Calculated properties

According to LAK, neutral Se on the Ag site (site 1 of 2) in MgAg2TeSe4 in Imma (32-atom supercell) (remark: doubtful) has an electronic density of states near the Fermi level (within about 0.4 eV) of 0.195 states/eV per atom.
According to HSE06, the (110) surface of Hf4MoPd3 in P4/mmm (9.2 Å film) has a calculated band-gap energy of 0.0 eV.